a-SiO₂ with an OH site density of 4.1 sites/nm², reaction O-[C2H6ClSi]* + MoO2Cl2 → O-MoOCl2(O[C2H6ClSi])* at a full inhibitor layer of dichlorodimethylsilane (bound by SiMe2Cl2 + H* → SiC2H6Cl* + HCl; 2.8 per nm²), surface cell area 1.45 nm², p = 10 Pa by transition-state theory on ωB97M-V//r2SCAN+rVV10 (remark: not checked against measurements; one patch of a glass that a learned potential made; the slab has a lower form; with estimated vibrations) → log10 k_fwd (k_fwd in s⁻¹, adsorbed reactant) at 400 °C 0.0